We ran transition-state theory on rev-vdW-DF2//r²SCAN+rVV10 on the reaction Ru(EtCp)2 → Ru(EtCp)* + EtCp* (Ru(EtCp)2 = bis(ethylcyclopentadienyl)ruthenium) on pristine amorphous HfO2 (1.19 nm² supercell, gas pressure 10 Pa) (remark: this method missed its lab check on sticking probabilities; a lower path may exist; one patch of a glass that a learned potential made) and found that its log10 of the reverse rate constant in s⁻¹ (250 °C) is -2.0. We ran transition-state theory on r²SCAN+rVV10 on the reaction [C2H3O2]* + Mo(CO)6 → [C2H3O2]Mo(CO)5* + CO at a full inhibitor layer of acetic acid (bound by AcOH → C2H3O2* + ½ H2; 5.6 per nm²), less one molecule per cell, on TiN(100) (clean surface) (1.78 nm² supercell, gas pressure 10 Pa) (remark: not checked against measurements; an upper limit; assumes that the by-product leaves freely; other bonds change too; the final products' energy is unknown; with estimated vibrations) and found that its log10 of the net rate per site in s⁻¹, ignoring competing reactions (150 °C) is -8.9, its log10 of the net rate per site in s⁻¹, ignoring competing reactions (250 °C) is -7.7 and its log10 of the net rate per site in s⁻¹, ignoring competing reactions (350 °C) is -6.9. When the reaction O-H* + Si(nBu)(OH)3 → O-Si(nBu)(OH)2* + H2O (Si(nBu)(OH)3 = butyltrihydroxysilane) on model SiOCH: methylated a-SiO2, 2.8 Si-CH3 nm⁻², 1.4 OH nm⁻² (1.45 nm² supercell, gas pressure 10 Pa) is calculated with transition-state theory on r²SCAN+rVV10 (remark: this method missed its lab check on sticking probabilities; one patch of a glass that a learned potential made; the slab may have a lower form), the log10 of the net rate per site in s⁻¹, ignoring competing reactions (150 °C) is -7.6, the log10 of the net rate per site in s⁻¹, ignoring competing reactions (250 °C) is -6.9, the log10 of the net rate per site in s⁻¹, ignoring competing reactions (350 °C) is -6.5 and the log10 of the net rate per site in s⁻¹, ignoring competing reactions (450 °C) is -6.1. We ran transition-state theory on r²SCAN+rVV10 on the reaction [C2H5O]* + Mo(cht)(CO)3 → [C2H5O]Mo(cht)(CO)2* + CO (Mo(cht)(CO)3 = tricarbonyl(cycloheptatriene)molybdenum) at a full inhibitor layer of ethanol (bound by EtOH → C2H5O* + ½ H2; 6.7 per nm²), less one molecule per cell, on bare W(110) (1.48 nm² cell, gas at 10 Pa) (remark: not checked against measurements; a spectator ligand has slipped on or left its metal; from a constrained structure, not a true saddle; other bonds change too; the reference layer relaxed to a lower form; the separated products may be too high; the top is only an upper limit; the top may be a constrained point on the way into the layer; with estimated vibrations) and found that its log10 of the net rate per site in s⁻¹, ignoring competing reactions (150 °C) is -14.8, its log10 of the net rate per site in s⁻¹, ignoring competing reactions (250 °C) is -12.8 and its log10 of the net rate per site in s⁻¹, ignoring competing reactions (350 °C) is -11.4. When the reaction [C2H4S2]H* + HfCl4 → [C2H4S2]HfCl3* + HCl at a full inhibitor layer of 1,2-ethanedithiol (bound by ethanedithiol → C2H5S2* + ½ H2; 6.1 per nm²) on bare Cu(111) (1.48 nm² cell) is calculated with r²SCAN+rVV10 (remark: an unconfirmed saddle), the reacting H-Cl distance at the transition state is 1.36 Å, the reacting Hf-S distance at the transition state is 2.52 Å, the reacting S-H distance at the transition state is 1.99 Å and the reacting Hf-Cl distance at the transition state is 3.09 Å. We ran transition-state theory on r²SCAN+rVV10 on the reaction RuO4 → RuO3* + O* at a full inhibitor layer of butanoic acid (bound by nPrCOOH → C4H7O2* + ½ H2; 6.3 per nm²), less one molecule per cell, on bare Ru(0001) slab (1.57 nm² supercell, gas pressure 10 Pa) (remark: not checked against measurements; from a constrained structure, not a true saddle; the adsorbed precursor is ionized, so this holds only at about one per cell; the inhibitors move aside, over an unknown barrier; the rate leaves out the wait in a deeper state, so may be far too fast; the top may be a constrained point on the way into the layer; with estimated vibrations) and found that its log10 of the net rate per site in s⁻¹, ignoring competing reactions (150 °C) is 4.1, its log10 of the net rate per site in s⁻¹, ignoring competing reactions (250 °C) is 3.8 and its log10 of the net rate per site in s⁻¹, ignoring competing reactions (350 °C) is 3.4.